Computed values

When an O atom (bonded to 1 In and 2 Ga; 3.21 Å from the defect) at an O vacancy (charge +2; the missing O was bonded to 1 In, 1 Ga and 2 Zn; nearest metals In at 2.4 Å, Zn at 2.4 Å, Ga at 2.6 Å, Zn at 3.0 Å and Zn at 3.2 Å) in amorphous InGaZnO4 (cooled at 270 K/ps) is calculated with r²SCAN (remark: not checked against measurements; a learned potential made the glass; without the cell's charged background, about 0.2 eV higher per unit of positive charge; with the core hole its sign may differ), the initial-state O 1s core-level binding energy shift relative to the O average in the defect-free film is 0.18 eV and the O 1s binding energy shift in the initial-state approximation, relative to the same atom without the defect is -0.11 eV.